DFT results

compound & system & method & remark & result \\
\hline
single-layer PtS2 on a PtTe2 electrode & - & r²SCAN+rVV10 with HSE06 band edges & this method failed a lab check: a barrier's change between two contacts, against spectra & ΦBn 0.516 eV; ΦBp 2.134 eV \\
CuZn(110) on MgWO4(010) (wolframite structure) & - & r²SCAN+rVV10 with HSE06 band edges & - & ΦBn 0.96 eV \\
Au(111) deposited on LaScO3(100) & - & r²SCAN+rVV10 with HSE06 band edges & - & ΦBn 3.10 eV \\
orthorhombic CsCuO(010) covered by B1 LaBi(100) & - & r²SCAN+rVV10 with HSE06 band edges & this method failed a lab check: a barrier's change between two metals on one substrate & ΦBn 0.09 eV; ΦBp 2.10 eV \\
Sn(100) on MgF2(100) (rutile structure) & - & r²SCAN+rVV10 with HSE06 band edges & - & ΦBn 2.17 eV \\
AlGaAs2(110) covered by Zr5Ge3 & - & r²SCAN with HSE06 band edges & this method failed its lab check & ΦBn 0.67 eV; ΦBp 1.07 eV \\
Zr2Si on 4H-SiC(0001) & - & r²SCAN with HSE06 band edges & this method failed its lab check & ΦBn 1.45 eV; ΦBp 1.68 eV \\
GaAs(001) covered by ScCu & - & r²SCAN with HSE06 band edges & this method failed its lab check & ΦBn 0.39 eV; ΦBp 0.83 eV \\
Ni(001) deposited on LiYF4(112) & - & r²SCAN+rVV10 with HSE06 band edges & - & ΦBn 4.04 eV \\
Zr(0001) on HfSiO4(100) (zircon structure) & - & r²SCAN+rVV10 with HSE06 band edges & - & ΦBn 2.23 eV \\
orthorhombic BaB2Se6(001) covered by cubic ZrC(100) & - & r²SCAN+rVV10 with HSE06 band edges & this method failed a lab check: a barrier's change between two metals on one substrate & ΦBn 0.76 eV; ΦBp 1.83 eV \\
ErPt2 on SiGe(110) & - & r²SCAN with HSE06 band edges & this method failed its lab check; 4f levels left out & ΦBn 0.74 eV; ΦBp 0.30 eV \\
VN on InP(001) & - & r²SCAN with HSE06 band edges & this method failed a lab check: a barrier's change between two contacts on one III–V crystal; this method failed a lab check: a barrier's change between two nitrides or other such compounds on Si or Ge & ΦBn 0.16 eV; ΦBp 1.18 eV \\
Ho on ZnSe(001) & - & r²SCAN with HSE06 band edges & this method failed a lab check: a barrier's change between two contacts on one III–V crystal; this method failed a lab check: a barrier's change between two nitrides or other such compounds on Si or Ge; 4f levels left out & ΦBn 0.09 eV; ΦBp 2.20 eV \\
Pt3Sn(111) on SiO2(110) (rutile structure) & - & r²SCAN+rVV10 with HSE06 band edges & - & ΦBn 4.20 eV \\
c-BN(001) covered by ScPd3 & - & r²SCAN with HSE06 band edges & this method failed its lab check & ΦBn 3.37 eV; ΦBp 2.42 eV \\
tetragonal InGaAs2(100) [zincblende (110)] covered by cubic SrMg(110) & - & r²SCAN+rVV10 with HSE06 band edges & this method failed a lab check: a barrier's change between two metals on one substrate & ΦBn 0.04 eV; ΦBp 0.52 eV \\
InGaAs2–amorphous GaNdO3 interface & - & r²SCAN with hybrid band edges & a learned potential made the glass; this method failed its lab check; 4f levels left out & ΔEc (insulator relative to the semiconductor) 2.08 eV; ΔEv (barrier for holes) 2.563 eV \\
Tl(0001) deposited on SrO-terminated SrTiO3(001) & - & r²SCAN+rVV10 with HSE06 band edges & - & ΦBn 1.06 eV \\
ScAs on diamond(110) & - & r²SCAN with HSE06 band edges & this method failed its lab check & ΦBn 4.15 eV; ΦBp 1.15 eV \\
GaP(001) covered by HfAl3 & - & r²SCAN with HSE06 band edges & this method failed its lab check & ΦBn 1.10 eV; ΦBp 1.14 eV \\
monoclinic Ag2SiS3(001) covered by delafossite PtCoO2(01-12) & - & r²SCAN+rVV10 with HSE06 band edges & this method failed a lab check: a barrier's change between two metals on one substrate & ΦBn 1.37 eV; ΦBp 1.13 eV \\
Pm-3m ThTe(100) on P42/nmc ZrO2(100) & - & r²SCAN+rVV10 with HSE06 band edges & this method failed a lab check: a barrier's change between two metals on one substrate & ΦBn 0.54 eV; ΦBp 5.15 eV \\
Si(111) covered by LaC2 & - & r²SCAN with HSE06 band edges & this method failed its lab check & ΦBn 0.23 eV; ΦBp 0.89 eV \\
ZnO(000-1) covered by LaPt2 & - & r²SCAN with HSE06 band edges & this method failed its lab check & ΦBn -0.02 eV; ΦBp 2.52 eV \\
cubic SnF3(100) covered by cubic VN(100) & - & r²SCAN+rVV10 with HSE06 band edges & this method failed a lab check: a barrier's change between two metals on one substrate & ΦBn 0.49 eV; ΦBp 3.48 eV \\
Mg_Ga at the Pt(311)/GaN(10-10) interface & 2.02×10¹⁴ per cm² & r2SCAN & an idealized interface; this method failed its lab check on Si and Ge & electron SBH 1.75 eV; ΦBp 0.61 eV \\
InGaP2(110) covered by PdSi & - & r²SCAN with HSE06 band edges & this method failed a lab check: a barrier's change between two contacts on one III–V crystal; this method failed a lab check: a barrier's change between two nitrides or other such compounds on Si or Ge & ΦBn 0.93 eV; ΦBp 0.80 eV \\
Ir(001) deposited on YOF(0001) & - & r²SCAN+rVV10 with HSE06 band edges & - & ΦBn 4.13 eV \\
tetragonal ScVO4(110) covered by cubic HfN(100) & - & r²SCAN+rVV10 with HSE06 band edges & this method failed a lab check: a barrier's change between two metals on one substrate & ΦBn 0.36 eV; ΦBp 3.78 eV \\
I4/mmm MoSi2(110) on F-43m AlAs(110) & - & r²SCAN+rVV10 with HSE06 band edges & this method failed a lab check: a barrier's change between two metals on one substrate & ΦBn 1.05 eV; ΦBp 0.93 eV \\
4H-SiC–amorphous Y0.6Er0.4O1.5 interface & - & r²SCAN with hybrid band edges & a learned potential made the glass; this method failed a lab check: barrier for electrons; 4f levels left out & ΔEc (insulator relative to the semiconductor) -0.072 eV \\